Computed values

[r2SCAN on HSE06 geometries] 4H-SiC, Mg-B pair (Mg_{Si}–B_{Si}), 4H polytype, charge -1, spin 1, on the quasi-cubic site of Si and the quasi-cubic site of Si, about C1 symmetry, nucleus: C with 3 Si at 1.85 to 1.86 Å and 1 Mg at 2.16 Å, 3.53 Å from the atom with the most spin (remark: the ground state is unsure; in a test radical the isotropic part was over 25% off the all-electron value): isotropic ¹³C hyperfine coupling constant = 35.0 MHz, anisotropic ¹³C HFC A_aniso (A∥ = A_iso + 2A_aniso) = 22.4 MHz
[PBEsol on HSE06 geometries] diamond (C), substitutional Pd impurity, charge +1, spin 1/2, about C3v symmetry, nucleus: C with 4 C at 1.52 to 1.55 Å, 5.44 Å from the atom with the most spin, mean of 3 alike: isotropic ¹³C hyperfine coupling constant = 7.65 MHz, anisotropic ¹³C HFC A_aniso (A∥ = A_iso + 2A_aniso) = 1.06 MHz, spin density integrated over the atom's Voronoi cell = 0.008 electrons